Calculated properties

Compound	Space group	Functional	Remark	Result
cubic double perovskite strontium aluminum niobate	-	hybrid DFT (HSE06)	-	bulk modulus B 186 GPa
La5 Se4 Ti1	I4/m	rMS-RPBEl	doubtful: it includes the strain energy of another functional's geometry	ΔE$_{f}$ -1.36 eV per atom
As1 Ga2 In2 Sb3	P4mm	DFT-PBEsol	-	589 nm reflectivity 80.79 %; refractive index n (λ = 589 nm) 2.138; extinction coefficient at 589 nm 5.888; refractive index n (λ = 193 nm) 0.647; extinction coefficient at 193 nm 2.184
Al3 As4 In3 P2	Cm	DFT-PBEsol	-	volume 24.4 Å³ per atom